Simulation summary

Compound & System & Functional & Remark & Result \\
\hline
ZrO$_2$(001) (monoclinic, hydroxylated, 7.5 bridging OH/nm²) & band of the bend of OH bonded to two Zr (the 3rd highest in wavenumber of 4 such; 3 modes per cell) at the reacting site after the step O-H* + MoO2Cl2 → O-MoO2Cl* + HCl, 1.1 nm² per periodic cell & r2SCAN+rVV10 & such values missed their lab check in r2SCAN+rVV10; the product may have lower forms & harmonic wave number of the lowest-energy mode in the band 712 cm⁻¹; ω$_{harm}$ (highest mode of the band) 747 cm⁻¹; harmonic infrared absorption frequency for surface-normal polarisation 718 cm⁻¹; harmonic frequency ω as probed by a surface-parallel IR field 732 cm⁻¹ \\
TS1 structure for attack of H$_3$PO$_4$ on ScF$_2$(H$_2$O)-NHSc(OH)$_2$(H$_2$O) (a molecular model of ScN) leading to Sc–N cleavage in water & 3 further explicit waters, etchant at 1 mol/L, a path on which the metal first binds the new group; at this point: Sc-O forms & B3LYP-D4/C-PCM & - & length of the Sc–N bond to the leaving group 2.156 Å; imaginary-mode frequency ν$_i$ (magnitude) 84 cm⁻¹; length of the forming Sc–O bond 3.077 Å; angle θ between the incipient bond and the bond to the leaving group (LG) 81 deg \\
clean InN(10-10) & reaction NH3(g) → NH2* + H* (dissociative adsorption; NH2 goes to the In atom and H to the N atom) at two top atoms that face each other across a trough (bare In and bare N), 1.61 nm² cell & r2SCAN+rVV10 & not checked against measurements & E$_{ads}$ of the unreacted molecule (negative = bound) -1.47 eV; product energy referenced to the separated reactants -1.67 eV \\
a-In–Ga–Zn–O with cation ratio In:Ga:Zn = 1:2:1 & O atom (bonded to 2 In, 1 Ga and 1 Zn; 2.65 Å from the defect) at an O vacancy (charge 0; the missing O was bonded to 1 In and 2 Ga; nearest metals Ga at 1.5 Å, Ga at 1.6 Å, In at 2.3 Å, Zn at 2.9 Å and Zn at 2.9 Å) & DFT (r2SCAN) & not checked against measurements; a learned potential made the glass; with the core hole its sign may differ & O 1s XPS binding energy shift (initial-state approximation) referenced to the mean of all O sites in the defect-free film 0.14 eV; initial-state oxygen 1s core-electron binding energy minus that of the same atom without the defect 0.23 eV \\